Computed values

| crystal | space group | case | functional | remark | result |
|---|---|---|---|---|---|
| Co2AlGe | P4/mmm | In substituting for Ge, 1 in 8 | r2SCAN+rVV10 | - | spin polarization P close to the Fermi level 32.16 %; total spin magnetic moment of the cell 10.25 μB; maximum local spin moment 0.806 μB |
| trigonal Cd2EuSb2 | P-3m1 | (0001) surface, 22.3 Å thick film | PBEsol | - | spin polarization P close to the Fermi level 94.71 %; maximum local spin moment 6.878 μB |
| tetragonal CuDyOSe | P4/nmm | (101) surface, 3.5 Å thick film | PBEsol | not the ground state | spin polarization P close to the Fermi level -95.78 % |
| C15 TiCo2 | Fd-3m | Pb substituting for Co, 1 in 16 | r2SCAN+rVV10 | - | spin polarization P close to the Fermi level -31.06 %; total spin magnetic moment of the cell 13.97 μB; maximum local spin moment 1.530 μB |
| U2RuC2 | I4/mmm | (001) surface, 12.3 Å film | LDA | doubtful | spin polarization P close to the Fermi level 30.50 % |
| tetragonal Co2YZr | P4/mmm | (110) surface, 4.5 Å thick film | HSE06 | - | spin polarization P close to the Fermi level 3.97 % |
| tetragonal BrFeO3Sr2 | P4/nmm | - | LDA | doubtful: differences from other cells or methods may come from unequal k-meshes, smearings or other settings | spin polarization P close to the Fermi level -72.86 % |
| hexagonal ErNi6Si4Y | P6/mmm | - | HSE06 | not the ground state; doubtful: the run may have ended in a false, metastable or unconverged electronic or spin state | spin polarization P close to the Fermi level -26.61 %; maximum local spin moment 2.536 μB |
| Ba3ZrRu2O9 | P63/mmc | Mo substituting for Ru, 1 in 4 | r2SCAN | - | spin polarization P close to the Fermi level -47.14 % |
| tetragonal Cu3Ni4Zn | I4/mmm | (100) surface, 4.0 Å thick film | r2SCAN+rVV10 | - | spin polarization P close to the Fermi level -59.77 %; maximum local spin moment 0.575 μB |
| tetragonal CoFe2Pd3 | P4/mmm | (110) surface, 5.6 Å thick film | PBEsol | doubtful | spin polarization P close to the Fermi level -70.41 % |
| monoclinic Fe4Pd2Pt3 | C2/m | (100) surface, 8.0 Å thick film | BEEF-vdW | doubtful | spin polarization P close to the Fermi level -72.26 % |
| cubic CdCo3N | Pm-3m | - | r2SCAN | - | spin polarization P close to the Fermi level -62.33 %; maximum local spin moment 1.335 μB |
| cubic Co2GaV | Fm-3m | Ir incorporated on the Co sublattice (Ir_Co), x_Ir = 12.5% | PBEsol | - | spin polarization P close to the Fermi level 40.33 %; total spin magnetic moment of the cell 7.962 μB; maximum local spin moment 1.053 μB |
| cubic Ba2O6ScZr | Fm-3m | Mo incorporated on the Zr sublattice (MoZr), substitution level 1/4 | HSE06 | - | spin polarization P close to the Fermi level -78.56 %; total spin magnetic moment of the cell 2 μB; maximum local spin moment 0.157 μB |
| Sc3Co2Pd | P4/mmm | (110) surface, 6.7 Å film | HSE06 | - | spin polarization P close to the Fermi level 25.99 %; maximum local spin moment 1.714 μB |
| tetragonal Co5Hf4Zr | P4/mmm | (110) surface, 6.6 Å thick film | HSE06 | - | spin polarization P close to the Fermi level -11.15 %; maximum local spin moment 1.644 μB |
| cubic Ni3Se4V | P-43m | Cr incorporated on the vanadium sublattice (Cr_V), substitution level 1/4 | r2SCAN | - | spin polarization P close to the Fermi level -34.85 %; total spin magnetic moment of the cell 10.3 μB; maximum local spin moment 1.092 μB |
| CoPt2Ni | P4/mmm | (110) surface, 3.8 Å film | PBEsol | - | spin polarization P close to the Fermi level -60.04 %; maximum local spin moment 2.019 μB |
| tetragonal Fe5TaTi4 | P4/mmm | - | PBEsol | doubtful | spin polarization P close to the Fermi level 48.78 % |
| Ti2Sn | P63/mmc | Er substituting for Sn, 16.7% Er | PBEsol | - | spin polarization P close to the Fermi level -14.08 %; total spin magnetic moment of the cell 2.376 μB; maximum local spin moment 2.525 μB |
| monoclinic Au6CrPd2 | C2/m | (010) surface, 6.0 Å thick film | PBEsol | not the ground state; doubtful | spin polarization P close to the Fermi level 42.66 % |
| rhombohedral Co3GeY2 | R-3m | neutral C in an interstitial position (C_i), calculated in a cell of 24 atoms | LDA | - | spin polarization P close to the Fermi level -1.32 %; total spin magnetic moment of the cell 0.256 μB; maximum local spin moment 0.106 μB |
| hexagonal Au3Mn | P63/mmc | (0001) surface, 11.7 Å thick film | optPBE-vdW | not the ground state; doubtful | spin polarization P close to the Fermi level -39.43 % |